compound; space group; theory; remark; result
CrPt3As2; Ibam; PET-OMat-S (machine-learned potential); not the ground state; volume 16 Å³ per atom
Hg2InBi5 intermetallic; Cm, no. 8; PET-OMat-S (machine-learned potential); doubtful: it relaxed to a cell whose proportions differ from the given one's by over 8%; lowest optical phonon at the zone centre (negative if imaginary) 18.08 cm⁻¹